First-principles data

Within DFT-r2SCAN, La3In5 [Cmcm, no. 63] is found to have a n(In 5p) per atom summed over filled states of 2.0 and an occupied In 5p band center relative to the Fermi level of -1.88 eV.
Within DFT-r2SCAN, Cs3AuF6 [P4/mnc] is found to have a n(Cs 5p) per atom summed over filled states of 5.9, a VBM-referenced center of mass of the occupied Cs 5p partial DOS of -6.05 eV, a n(Au 5d) per atom summed over filled states of 8.6, a VBM-referenced center of mass of the occupied Au 5d partial DOS of -3.55 eV, a n(F 2p) per atom summed over filled states of 5.7 and a VBM-referenced center of mass of the occupied F 2p partial DOS of -2.66 eV.